1. orthorhombic LaNi in Cmcm, r²SCAN meta-GGA geometry, axes labelled b, c, a from longest to shortest: r2SCAN + SOC G/A (ballistic) across (001) 0.740 ×10¹⁵ S/m², G/A (ballistic) across (100) 0.611 ×10¹⁵ S/m², G/A (ballistic) across (010) 0.438 ×10¹⁵ S/m², G/A (ballistic) across (110) 0.600 ×10¹⁵ S/m², G/A (ballistic) across (101) 0.708 ×10¹⁵ S/m², G/A (ballistic) across (011) 0.706 ×10¹⁵ S/m²
2. NiAs2 in Pbca, r2SCAN structure, axes a < b < c: HSE06 hybrid DFT G/A (ballistic) across (111) 0.106 ×10¹⁵ S/m²
3. anti-CdI2-type Ag2F, after r2SCAN structural relaxation: r2SCAN meta-GGA G/A (ballistic) across (0001) 0.159 ×10¹⁵ S/m², G/A (ballistic) across (10-10) 0.386 ×10¹⁵ S/m², G/A (ballistic) across (11-20) 0.394 ×10¹⁵ S/m², G/A (ballistic) across (10-11) 0.361 ×10¹⁵ S/m²
4. tetragonal NiRhAs in P4/nmm, after r2SCAN structural relaxation: HSE06 hybrid DFT G/A (ballistic) across (001) 0.211 ×10¹⁵ S/m², G/A (ballistic) across (100) 0.272 ×10¹⁵ S/m², G/A (ballistic) across (110) 0.250 ×10¹⁵ S/m², G/A (ballistic) across (101) 0.252 ×10¹⁵ S/m², G/A (ballistic) across (111) 0.244 ×10¹⁵ S/m²
5. hexagonal CaPt2 in P6_3/mmc, after r2SCAN structural relaxation: r2SCAN + SOC G/A (ballistic) across (0001) 0.250 ×10¹⁵ S/m², G/A (ballistic) across (10-10) 0.309 ×10¹⁵ S/m², G/A (ballistic) across (11-20) 0.315 ×10¹⁵ S/m², G/A (ballistic) across (10-11) 0.307 ×10¹⁵ S/m²
6. Zr3O in R32, r2SCAN structure: LAK G/A (ballistic) across (0001) 0.213 ×10¹⁵ S/m², G/A (ballistic) across (10-10) 0.131 ×10¹⁵ S/m², G/A (ballistic) across (11-20) 0.131 ×10¹⁵ S/m², G/A (ballistic) across (10-11) 0.135 ×10¹⁵ S/m²
7. orthorhombic Sc9Ni5Ge8 in Immm, crystal structure from r²SCAN, cell edges a, b, c in order of increasing length: r2SCAN meta-GGA G/A (ballistic) across (001) 0.149 ×10¹⁵ S/m², G/A (ballistic) across (100) 0.421 ×10¹⁵ S/m², G/A (ballistic) across (010) 0.227 ×10¹⁵ S/m², G/A (ballistic) across (110) 0.397 ×10¹⁵ S/m², G/A (ballistic) across (101) 0.415 ×10¹⁵ S/m², G/A (ballistic) across (011) 0.222 ×10¹⁵ S/m²
8. Sr3Al2Sn2 in Immm, r2SCAN structure, axes a < b < c: HSE06 hybrid DFT G/A (ballistic) across (001) 0.0553 ×10¹⁵ S/m², G/A (ballistic) across (100) 0.208 ×10¹⁵ S/m², G/A (ballistic) across (010) 0.184 ×10¹⁵ S/m², G/A (ballistic) across (110) 0.204 ×10¹⁵ S/m², G/A (ballistic) across (101) 0.203 ×10¹⁵ S/m², G/A (ballistic) across (011) 0.180 ×10¹⁵ S/m²
9. hexagonal Zr5CuSb3 in P6_3/mcm, after r2SCAN structural relaxation: r2SCAN + SOC G/A (ballistic) across (0001) 0.464 ×10¹⁵ S/m², G/A (ballistic) across (10-10) 0.206 ×10¹⁵ S/m², G/A (ballistic) across (11-20) 0.211 ×10¹⁵ S/m², G/A (ballistic) across (10-11) 0.395 ×10¹⁵ S/m²
10. tetragonal Li2CuSn2 in I4_1/amd, after r2SCAN structural relaxation: r2SCAN meta-GGA G/A (ballistic) across (001) 0.389 ×10¹⁵ S/m², G/A (ballistic) across (100) 0.455 ×10¹⁵ S/m², G/A (ballistic) across (110) 0.459 ×10¹⁵ S/m², G/A (ballistic) across (101) 0.456 ×10¹⁵ S/m², G/A (ballistic) across (111) 0.459 ×10¹⁵ S/m²
11. orthorhombic CaRhSn2 in Cmcm, r²SCAN meta-GGA geometry, axes labelled b, c, a from longest to shortest: HSE06 hybrid DFT G/A (ballistic) across (111) 0.424 ×10¹⁵ S/m²
12. tetragonal LaNi2Ge2 in I4/mmm, after r2SCAN structural relaxation: HSE06 hybrid DFT G/A (ballistic) across (001) 0.688 ×10¹⁵ S/m², G/A (ballistic) across (100) 0.581 ×10¹⁵ S/m², G/A (ballistic) across (110) 0.570 ×10¹⁵ S/m², G/A (ballistic) across (101) 0.639 ×10¹⁵ S/m², G/A (ballistic) across (111) 0.605 ×10¹⁵ S/m²
13. CrB-type ZrAl in Cmcm, r2SCAN structure, axes a < c < b: HSE06 hybrid DFT G/A (ballistic) across (001) 0.399 ×10¹⁵ S/m², G/A (ballistic) across (100) 0.809 ×10¹⁵ S/m², G/A (ballistic) across (010) 0.386 ×10¹⁵ S/m², G/A (ballistic) across (110) 0.784 ×10¹⁵ S/m², G/A (ballistic) across (101) 0.708 ×10¹⁵ S/m², G/A (ballistic) across (011) 0.399 ×10¹⁵ S/m²
14. cubic Ag2ScAl in Fm-3m, after r2SCAN structural relaxation: r2SCAN + SOC G/A (ballistic) across (001) 0.504 ×10¹⁵ S/m², G/A (ballistic) across (110) 0.520 ×10¹⁵ S/m², G/A (ballistic) across (111) 0.556 ×10¹⁵ S/m²
15. Ta2AlC MAX phase in P63/mmc: RPBE (remark: not checked against measurements) G/A (ballistic) across (0001) 0.254 ×10¹⁵ S/m², G/A (ballistic) across (10-10) 0.644 ×10¹⁵ S/m², G/A (ballistic) across (11-20) 0.655 ×10¹⁵ S/m², G/A (ballistic) across (10-11) 0.636 ×10¹⁵ S/m², mean ballistic G/A, averaged over all planes 0.547 ×10¹⁵ S/m²
16. Cu3Au-type PtCu3: LAK (remark: not checked against measurements) G/A (ballistic) across (001) 0.804 ×10¹⁵ S/m², G/A (ballistic) across (110) 0.875 ×10¹⁵ S/m², G/A (ballistic) across (111) 0.881 ×10¹⁵ S/m², mean ballistic G/A, averaged over all planes 0.853 ×10¹⁵ S/m²
17. tetragonal YRu2Ge2 in I4/mmm, after r2SCAN structural relaxation: r2SCAN meta-GGA G/A (ballistic) across (001) 0.609 ×10¹⁵ S/m², G/A (ballistic) across (100) 0.433 ×10¹⁵ S/m², G/A (ballistic) across (110) 0.421 ×10¹⁵ S/m², G/A (ballistic) across (101) 0.470 ×10¹⁵ S/m², G/A (ballistic) across (111) 0.427 ×10¹⁵ S/m²
18. Hf3AlN in Cmcm, r2SCAN structure, axes a < c < b: LAK G/A (ballistic) across (001) 0.411 ×10¹⁵ S/m², G/A (ballistic) across (100) 0.734 ×10¹⁵ S/m², G/A (ballistic) across (010) 0.220 ×10¹⁵ S/m², G/A (ballistic) across (110) 0.707 ×10¹⁵ S/m², G/A (ballistic) across (101) 0.700 ×10¹⁵ S/m², G/A (ballistic) across (011) 0.357 ×10¹⁵ S/m²
19. MoZn7 in Fm-3m, r2SCAN structure: HSE06 hybrid DFT G/A (ballistic) across (001) 0.481 ×10¹⁵ S/m², G/A (ballistic) across (110) 0.455 ×10¹⁵ S/m², G/A (ballistic) across (111) 0.447 ×10¹⁵ S/m²
20. orthorhombic Ni5Ga3 in Cmmm, relaxed using the r2SCAN functional, c the shortest axis and b the longest: r2SCAN + SOC G/A (ballistic) across (111) 0.580 ×10¹⁵ S/m²
21. C15 CaPd2, after r2SCAN structural relaxation: DFT (PBEsol) G/A (ballistic) across (001) 0.544 ×10¹⁵ S/m², G/A (ballistic) across (110) 0.547 ×10¹⁵ S/m², G/A (ballistic) across (111) 0.533 ×10¹⁵ S/m²
22. trigonal Pt2Al3 in P-3m1: DFT (PBEsol) (remark: not checked against measurements) G/A (ballistic) across (0001) 0.330 ×10¹⁵ S/m², G/A (ballistic) across (10-10) 0.486 ×10¹⁵ S/m², G/A (ballistic) across (11-20) 0.488 ×10¹⁵ S/m², G/A (ballistic) across (10-11) 0.445 ×10¹⁵ S/m², mean ballistic G/A, averaged over all planes 0.440 ×10¹⁵ S/m²
23. cubic SrPt2 in Fd-3m, after r2SCAN structural relaxation: DFT (PBEsol) G/A (ballistic) across (001) 0.616 ×10¹⁵ S/m², G/A (ballistic) across (110) 0.630 ×10¹⁵ S/m², G/A (ballistic) across (111) 0.602 ×10¹⁵ S/m²
24. L11 PtCu in R-3m: r2SCAN + SOC (remark: not checked against measurements) G/A (ballistic) across (0001) 0.449 ×10¹⁵ S/m², G/A (ballistic) across (10-10) 0.927 ×10¹⁵ S/m², G/A (ballistic) across (11-20) 0.970 ×10¹⁵ S/m², G/A (ballistic) across (10-11) 0.930 ×10¹⁵ S/m², mean ballistic G/A, averaged over all planes 0.839 ×10¹⁵ S/m²